Relaxed structures from a DFT study of Pt at the coincidence interface of Ru(0001) with bcc Ta(110)

They can include metastable forms and reference structures, such as a clean host or a free molecule. Learned potentials proposed many of the starting structures, and made any amorphous part.

A periodic cell (PtRu83Ta40), relaxed in r2SCAN with the first 22 atoms held:
124
Lattice="-4.0563 7.0257 0 -6.7605 -7.0257 0 -0.5443 -0.341 24.4468" pbc="T T T"
Ta -5.84 -5.061 20.402
Ta -8.843 -3.606 20.443
Ta -6.482 -2.196 20.449
Ta -9.472 -0.865 20.43
Ta -4.063 -0.865 20.43
Ta -7.08 0.648 20.432
Ta -1.671 0.648 20.432
Ta -4.488 1.965 20.402
Ta -7.491 3.42 20.443
Ta -5.131 4.83 20.449
Ru -6.695 -4.581 22.696
Ru -5.197 -2.349 22.712
Ru -7.977 -2.241 22.729
Ru -2.569 -2.241 22.729
Ru -9.255 0.135 22.736
Ru -3.846 0.135 22.736
Ru -7.994 2.344 22.735
Ru -2.585 2.344 22.735
Ru -5.344 2.445 22.696
Ru -3.846 4.677 22.712
Ru -6.494 -0.021 22.759
Ru -1.085 -0.021 22.759
Ru -6.044 -5.842 0.428
Ru -7.428 -3.502 0.422
Ru -4.714 -3.524 0.415
Ru -8.761 -1.155 0.419
Ru -6.043 -1.19 0.424
Ru -3.353 -1.155 0.418
Ru -7.375 1.161 0.442
Ru -4.691 1.184 0.429
Ru -1.967 1.161 0.442
Ru -6.075 3.524 0.419
Ru -3.363 3.501 0.411
Ru -4.69 5.837 0.424
Ru -6.058 -4.285 2.532
Ru -7.405 -1.951 2.526
Ru -4.693 -1.959 2.527
Ru -1.998 -1.951 2.525
Ru -8.751 0.392 2.53
Ru -6.042 0.382 2.534
Ru -3.342 0.391 2.53
Ru -0.634 0.383 2.534
Ru -7.407 2.73 2.532
Ru -4.707 2.742 2.531
Ru -1.999 2.73 2.532
Ru -3.341 5.067 2.524
Ru -6.053 -5.854 4.669
Ru -7.408 -3.516 4.679
Ru -4.702 -3.514 4.679
Ru -8.758 -1.173 4.674
Ru -6.054 -1.174 4.673
Ru -3.346 -1.176 4.673
Ru -7.41 1.167 4.67
Ru -4.702 1.172 4.67
Ru -1.996 1.167 4.671
Ru -6.055 3.515 4.678
Ru -3.35 3.515 4.676
Ru -4.698 5.854 4.676
Ru -6.052 -4.297 6.821
Ru -7.398 -1.962 6.809
Ru -4.695 -1.952 6.816
Ru -1.988 -1.959 6.808
Ru -8.762 0.386 6.816
Ru -6.075 0.39 6.786
Ru -3.343 0.374 6.786
Ru -0.652 0.398 6.813
Ru -7.411 2.735 6.823
Ru -4.699 2.741 6.794
Ru -2.001 2.735 6.826
Ru -3.344 5.075 6.816
Ru -6.071 -5.868 8.926
Ru -7.4 -3.522 8.93
Ru -4.713 -3.499 8.928
Ru -8.731 -1.192 8.909
Ru -6.063 -1.175 8.923
Ru -3.3 -1.204 8.915
Ru -7.448 1.178 8.931
Pt -4.721 1.154 8.941
Ru -2.018 1.173 8.926
Ru -6.061 3.521 8.933
Ru -3.356 3.544 8.931
Ru -4.697 5.864 8.926
Ru -6.024 -4.359 11.074
Ru -7.288 -2.031 11.071
Ru -4.659 -1.891 11.067
Ru -8.821 0.335 11.059
Ru -3.404 0.324 11.104
Ru -6.161 0.462 11.115
Ru -0.726 0.469 11.064
Ru -4.668 2.671 11.113
Ru -7.46 2.781 11.08
Ru -2.034 2.78 11.075
Ru -5.936 5 11.088
Ru -3.304 5.14 11.066
Ta -7.395 -4.296 13.347
Ta -4.984 -2.953 13.36
Ta -2.62 -1.454 13.389
Ta -8.022 -1.447 13.376
Ta -10.844 -0.147 13.378
Ta -5.439 -0.148 13.397
Ta -8.424 1.333 13.366
Ta -3.014 1.333 13.371
Ta -6.04 2.73 13.352
Ta -3.631 4.079 13.362
Ta -5.915 -4.996 15.726
Ta -8.872 -3.616 15.726
Ta -6.464 -2.2 15.739
Ta -9.434 -0.794 15.727
Ta -4.023 -0.795 15.74
Ta -6.979 0.598 15.749
Ta -1.566 0.596 15.743
Ta -4.563 2.027 15.729
Ta -7.522 3.409 15.728
Ta -5.111 4.824 15.744
Ta -7.385 -4.32 18.051
Ta -4.979 -2.901 18.071
Ta -7.94 -1.52 18.07
Ta -2.531 -1.521 18.073
Ta -10.932 -0.092 18.068
Ta -5.524 -0.092 18.071
Ta -8.481 1.308 18.072
Ta -3.072 1.309 18.072
Ta -6.033 2.705 18.053
Ta -3.626 4.126 18.07

A slab (PtRu84Ta40), relaxed in r2SCAN with the first 22 atoms held:
125
Lattice="-4.0563 7.0257 0 -6.7605 -7.0257 0 0 0 34.99" pbc="T T F"
Ta -5.84 -5.061 13.443
Ta -4.488 1.965 13.443
Ta -6.482 -2.196 13.49
Ta -9.472 -0.865 13.47
Ta -4.063 -0.865 13.47
Ta -7.08 0.648 13.472
Ta -1.671 0.648 13.472
Ta -7.491 3.42 13.483
Ta -2.083 3.42 13.483
Ta -5.131 4.83 13.49
Ru -6.695 -4.581 15.737
Ru -5.344 2.445 15.737
Ru -5.197 -2.349 15.753
Ru -7.977 -2.241 15.77
Ru -2.569 -2.241 15.77
Ru -6.494 -0.021 15.8
Ru -1.085 -0.021 15.8
Ru -9.255 0.135 15.776
Ru -3.846 0.135 15.776
Ru -7.994 2.344 15.776
Ru -2.585 2.344 15.776
Ru -3.846 4.677 15.753
Pt -5.921 -5.025 4.647
Ta -4.989 -2.954 6.424
Ta -0.085 -0.062 6.425
Ta -7.493 -4.279 6.494
Ta -7.95 -1.505 6.495
Ta -2.54 -1.505 6.474
Ta -5.506 -0.111 6.497
Ta -8.406 1.267 6.498
Ta -3.101 1.291 6.498
Ta -6.038 2.722 6.494
Ta -3.625 4.122 6.496
Ta -3.484 -3.618 8.745
Ta -4.026 -0.816 8.748
Ta -5.113 4.827 8.748
Ta -5.918 -5.017 8.764
Ta -6.459 -2.219 8.759
Ta -9.441 -0.795 8.76
Ta -6.974 0.584 8.806
Ta -1.593 0.603 8.75
Ta -4.566 2.009 8.771
Ta -2.159 3.427 8.799
Ta -7.39 -4.323 11.096
Ta -4.983 -2.911 11.101
Ta -7.942 -1.517 11.112
Ta -2.533 -1.518 11.1
Ta -5.52 -0.106 11.11
Ta -0.118 -0.087 11.102
Ta -8.489 1.305 11.117
Ta -3.075 1.311 11.111
Ta -6.044 2.695 11.092
Ta -3.639 4.133 11.11
Ru -6.587 -6.181 17.916
Ru -5.257 -3.866 17.904
Ru -7.97 -3.841 17.913
Ru -9.303 -1.496 17.91
Ru -6.586 -1.53 17.915
Ru -3.895 -1.495 17.911
Ru -7.917 0.821 17.933
Ru -5.234 0.844 17.916
Ru -2.509 0.821 17.933
Ru -6.617 3.185 17.913
Ru -3.905 3.16 17.904
Ru -5.234 5.495 17.916
Ru -6.601 -4.624 20.021
Ru -7.949 -2.289 20.017
Ru -5.237 -2.295 20.016
Ru -2.541 -2.289 20.018
Ru -6.585 0.045 20.026
Ru -1.177 0.045 20.026
Ru -9.294 0.053 20.022
Ru -3.886 0.053 20.022
Ru -7.949 2.392 20.02
Ru -5.249 2.401 20.021
Ru -2.541 2.392 20.02
Ru -3.885 4.73 20.016
Ru -6.592 -6.193 22.156
Ru -7.947 -3.853 22.162
Ru -5.243 -3.851 22.162
Ru -9.299 -1.509 22.159
Ru -6.592 -1.511 22.156
Ru -3.89 -1.509 22.159
Ru -7.945 0.831 22.158
Ru -5.24 0.833 22.156
Ru -2.536 0.831 22.158
Ru -6.594 3.173 22.162
Ru -3.89 3.174 22.162
Ru -5.24 5.515 22.156
Ru -6.594 -4.631 24.306
Ru -7.945 -2.29 24.304
Ru -5.241 -2.289 24.304
Ru -2.537 -2.29 24.304
Ru -9.297 0.052 24.305
Ru -6.593 0.052 24.305
Ru -3.888 0.052 24.305
Ru -1.185 0.052 24.305
Ru -7.946 2.394 24.305
Ru -5.242 2.394 24.306
Ru -2.537 2.394 24.305
Ru -3.889 4.737 24.304
Ru -6.594 -6.193 26.437
Ru -7.946 -3.851 26.439
Ru -5.241 -3.851 26.438
Ru -9.297 -1.509 26.44
Ru -6.593 -1.51 26.44
Ru -3.889 -1.509 26.44
Ru -7.946 0.833 26.44
Ru -5.242 0.833 26.437
Ru -2.538 0.833 26.44
Ru -6.594 3.175 26.439
Ru -3.889 3.174 26.438
Ru -5.241 5.516 26.44
Ru -6.594 -4.631 28.483
Ru -7.946 -2.29 28.484
Ru -5.242 -2.289 28.483
Ru -2.538 -2.29 28.483
Ru -9.3 0.051 28.483
Ru -6.595 0.051 28.483
Ru -3.892 0.051 28.483
Ru -1.186 0.051 28.483
Ru -7.946 2.393 28.483
Ru -5.242 2.394 28.483
Ru -2.538 2.393 28.483
Ru -3.89 4.736 28.483

A slab (PtRu83Ta40), relaxed in r2SCAN with the first 22 atoms held:
124
Lattice="-4.0563 7.0257 0 -6.7605 -7.0257 0 0 0 34.99" pbc="T T F"
Ta -5.84 -5.061 13.443
Ta -4.488 1.965 13.443
Ta -6.482 -2.196 13.49
Ta -9.472 -0.865 13.47
Ta -4.063 -0.865 13.47
Ta -7.08 0.648 13.472
Ta -1.671 0.648 13.472
Ta -7.491 3.42 13.483
Ta -2.083 3.42 13.483
Ta -5.131 4.83 13.49
Ru -6.695 -4.581 15.737
Ru -5.344 2.445 15.737
Ru -5.197 -2.349 15.753
Ru -7.977 -2.241 15.77
Ru -2.569 -2.241 15.77
Ru -6.494 -0.021 15.8
Ru -1.085 -0.021 15.8
Ru -9.255 0.135 15.776
Ru -3.846 0.135 15.776
Ru -7.994 2.344 15.776
Ru -2.585 2.344 15.776
Ru -3.846 4.677 15.753
Ta -7.411 -4.319 6.498
Ta -4.973 -2.914 6.498
Ta -7.948 -1.504 6.503
Ta -2.54 -1.505 6.503
Ta -5.511 -0.104 6.498
Ta -0.103 -0.103 6.497
Ta -8.489 1.304 6.501
Ta -3.081 1.304 6.501
Ta -6.059 2.707 6.498
Ta -3.62 4.112 6.497
Ta -5.918 -5.017 8.764
Ta -3.483 -3.613 8.758
Ta -6.461 -2.21 8.763
Ta -9.44 -0.805 8.763
Ta -4.03 -0.805 8.763
Ta -7.001 0.598 8.764
Ta -1.592 0.598 8.764
Ta -4.566 2.009 8.764
Ta -2.131 3.413 8.758
Ta -5.109 4.815 8.763
Ta -7.392 -4.325 11.09
Ta -4.983 -2.902 11.107
Ta -7.942 -1.518 11.108
Ta -2.533 -1.518 11.108
Ta -5.527 -0.097 11.108
Ta -0.119 -0.098 11.108
Ta -8.489 1.305 11.11
Ta -3.08 1.305 11.11
Ta -6.04 2.7 11.09
Ta -3.631 4.124 11.106
Ru -6.585 -6.183 17.916
Ru -5.256 -3.867 17.905
Ru -7.97 -3.843 17.908
Ru -9.303 -1.497 17.911
Ru -6.585 -1.531 17.916
Ru -3.895 -1.498 17.91
Ru -7.916 0.819 17.933
Ru -5.234 0.842 17.915
Ru -2.507 0.819 17.929
Ru -6.617 3.183 17.913
Ru -3.904 3.158 17.9
Ru -5.233 5.494 17.915
Ru -6.601 -4.627 20.018
Ru -7.949 -2.293 20.014
Ru -5.236 -2.298 20.014
Ru -2.54 -2.292 20.015
Ru -9.294 0.049 20.025
Ru -6.584 0.042 20.027
Ru -1.175 0.043 20.022
Ru -3.884 0.051 20.018
Ru -7.948 2.389 20.019
Ru -5.247 2.399 20.018
Ru -2.54 2.389 20.022
Ru -3.883 4.727 20.012
Ru -6.591 -6.197 22.162
Ru -7.946 -3.857 22.162
Ru -5.241 -3.855 22.159
Ru -9.298 -1.514 22.165
Ru -6.591 -1.515 22.154
Ru -3.889 -1.513 22.156
Ru -7.943 0.827 22.155
Ru -5.238 0.829 22.162
Ru -2.535 0.828 22.157
Ru -6.592 3.169 22.16
Ru -3.889 3.17 22.161
Ru -5.238 5.512 22.153
Ru -6.59 -4.632 24.306
Ru -7.94 -2.295 24.303
Ru -5.239 -2.294 24.3
Ru -2.535 -2.294 24.303
Ru -9.295 0.047 24.309
Ru -6.59 0.047 24.304
Ru -3.885 0.045 24.303
Ru -1.185 0.044 24.303
Ru -7.945 2.391 24.299
Ru -5.241 2.393 24.305
Ru -2.535 2.39 24.306
Ru -3.892 4.733 24.302
Ru -6.595 -6.196 26.433
Ru -7.949 -3.858 26.416
Ru -5.232 -3.855 26.439
Ru -9.295 -1.517 26.436
Ru -6.59 -1.512 26.438
Ru -3.889 -1.514 26.436
Ru -7.942 0.829 26.431
Ru -5.239 0.829 26.436
Ru -2.535 0.829 26.413
Ru -6.599 3.165 26.438
Ru -3.883 3.173 26.412
Ru -5.24 5.511 26.442
Ru -6.579 -4.643 28.483
Ru -7.931 -2.274 28.485
Ru -5.224 -2.278 28.479
Ru -2.546 -2.304 28.478
Ru -6.605 0.035 28.479
Ru -3.899 0.024 28.485
Ru -1.166 0.021 28.484
Ru -9.292 0.053 28.477
Ru -7.946 2.385 28.48
Ru -5.251 2.406 28.482
Ru -3.905 4.757 28.485
Pt -2.536 2.388 28.619
